| Compound | Symmetry | Case | Method | Remark | Result |
|---|---|---|---|---|---|
| ZnNb₂Se₆ | C2/m | - | rVV10 | - | density 5.678 g/cm³; mean distance to the nearest neighbour 2.582 Å; lattice constant a 12.84 Å; lattice constant b 3.437 Å; lattice constant c 10.69 Å; β of the conventional cell 115.9 ° |
| SiF₄ | C2/c | in the GeF₄ lattice | DFT (r2SCAN) | doubtful | hole mass (harmonic mean over directions) 6.934 m_e |
| VHg | P2₁/m | - | AM05 | - | formation energy 0.26 eV per atom |
| K₂TeBr₄I₂ | C2/m | - | hybrid DFT (HSE06) | - | mean electron effective mass 0.66 electron masses |
| Fe₅Si | P-3m1 | - | r2SCAN+rVV10 | doubtful | volume 11.4 Å³ per atom |
| GeSb | R3m | on the lattice of SiSb | hybrid DFT (HSE06) | - | calculated band gap 0.00 eV |
| AlGaSSe₂ | Cm | ordered Cm structure with 71% unlike-atom pairs | PET-OMAD-S (machine-learned potential) | - | volume 23.5 Å³ per atom |
| Cd2PtSn | Cmc21 | - | TM | doubtful: it includes the strain energy of another functional's geometry | formation energy -0.28 eV per atom |